| compound | symmetry | case | theory | remark | result |
|---|---|---|---|---|---|
| AtNTh | P4/nmm | 2D sheet, 1-layer | r2SCAN+rVV10 | - | hole effective mass (harmonic mean over directions) 0.421 mₑ |
| ordered Li₂TlAlSe₁.₅S₂.₅ | P1 | - | r²SCAN | doubtful | hole effective mass (harmonic mean over directions) 0.598 mₑ |
| H₆HfK₂ | P-62m | - | r²SCAN | - | hole effective mass (harmonic mean over directions) 2.461 mₑ; Hill-averaged shear modulus GH 26.63 GPa; Young's modulus (Voigt–Reuss–Hill average) 65.67 GPa; elastic stiffness coefficient c11 73.59 GPa; elastic stiffness coefficient c12 24.78 GPa; elastic stiffness coefficient c13 12.48 GPa |
| ordered GeSe₀.₇₅Te₀.₂₅ | P2₁/m | - | r²SCAN | - | hole effective mass (harmonic mean over directions) 0.459 mₑ |
| AsIn₃P₂ | Pmn2₁ | - | r2SCAN+D4+SOC | - | hole effective mass (harmonic mean over directions) 0.118 mₑ |
| ordered Hg₀.₈Mg₀.₁Cd₀.₁Se₀.₈Te₀.₂ | C2 | - | SOGGA11 | - | hole effective mass (harmonic mean over directions) 0.151 mₑ; ΔH_mix relative to Hg₄CdSe₄Te (Imm2) and Hg₄MgSe₄Te (Imm2) 0.093 meV/atom |
| ordered Cd₀.₂₅Mg₀.₁₂₅Zn₀.₆₂₅Te | Cm | - | r²SCAN | - | hole effective mass (harmonic mean over directions) 0.248 mₑ; ΔH_mix relative to CdZn₃Te₄ (Pmm2) and CdMg₃Te₄ (Pmm2) 4.507 meV/atom |
| Mg2AgGaSe4 | I-42m | - | r2SCAN+rVV10 | doubtful | hole effective mass (harmonic mean over directions) 0.569 mₑ |
| Ag₂BaS₂SiTe₂ | C2 | - | r²SCAN | - | hole effective mass (harmonic mean over directions) 0.472 mₑ |
| ordered MgGeP₁.₅Sb₀.₅ | C2 | - | PBEsol | - | hole effective mass (harmonic mean over directions) 0.213 mₑ; Hill-averaged shear modulus GH 25.74 GPa; Young's modulus (Voigt–Reuss–Hill average) 67.55 GPa; highest Γ-point phonon frequency of the simulation cell 370.3 cm⁻¹; Voigt-Reuss-Hill Poisson ratio ν_VRH 0.312; polycrystalline longitudinal sound velocity 5.150 km/s |
| BrCs₅H₄ | C2/m | - | PBEsol | doubtful | hole effective mass (harmonic mean over directions) 1.665 mₑ |
| In₂N₃Sc | P-3m1 | - | SCAN+rVV10 | - | hole effective mass (harmonic mean over directions) 0.420 mₑ |